Simulation summary

PdF4 (I41md), Ir substituting for Pd, 1 in 8 | r²SCAN+D3(BJ)-ATM | net spin magnetisation per cell 1 μ_B | largest atomic spin magnetic moment 0.620 μ_B
Ca2Ga2O5 (Ima2), Co substituting for Ga (4-fold site), 12.5% Co | PBEsol+U | net spin magnetisation per cell 4 μ_B | largest atomic spin magnetic moment 2.912 μ_B
BaMg2MnSe4 (Cmcm), neutral selenium vacancy (next to 3 Mg and 1 Mn), 32-atom cell | r²SCAN | net spin magnetisation per cell 0.000 μ_B | largest atomic spin magnetic moment 4.510 μ_B
21R-SiC (R3m), Bi substituting for Si (site 2 of 7), 14.3% Bi | r²SCAN | net spin magnetisation per cell 1 μ_B | largest atomic spin magnetic moment 0.487 μ_B
In2Ga2BAs5 (Cm), neutral indium antisite on the arsenic site (site 1 of 5), 50-atom cell | GGA-PBEsol (remark: doubtful) | net spin magnetisation per cell 0.132 μ_B | largest atomic spin magnetic moment 0.008 μ_B
CsYbS2 (R-3m), As substituting for S, 1 in 14 | r²SCAN (remark: 4f levels left out; 4f moments left out) | net spin magnetisation per cell 1 μ_B | largest atomic spin magnetic moment 0.326 μ_B
PtIn2 (Fm-3m), Fe substituting for In, 1 in 16 | TM (remark: doubtful) | net spin magnetisation per cell 2.77 μ_B
orthorhombic MgGeN2 (Pna21), Co substituting for Ge, 25% Co | HLE17 | net spin magnetisation per cell 4.999 μ_B | largest atomic spin magnetic moment 2.825 μ_B
Mg2MnO3 (C2/m), In substituting for Mg, 1 in 8 | GGA-PBEsol (remark: doubtful) | net spin magnetisation per cell 0.026 μ_B | largest atomic spin magnetic moment 3.954 μ_B
Cs2YbCl4 (I4/mmm), neutral cesium vacancy, 35-atom cell | SOGGA (remark: 4f moments left out) | net spin magnetisation per cell 0.998 μ_B | largest atomic spin magnetic moment 0.070 μ_B
hexagonal YGaO3 (P63cm), lead atom occupying a gallium lattice site, 1 in 6 | DFT-LDA (remark: doubtful: the moment doesn't fit the electron count, so bands are partly filled on this k-mesh) | net spin magnetisation per cell 0.882 μ_B | largest atomic spin magnetic moment 0.318 μ_B
Li2HfTeO6 (R3), neutral hafnium vacancy, 70-atom cell | DFT-LDA | net spin magnetisation per cell 4.001 μ_B | largest atomic spin magnetic moment 0.532 μ_B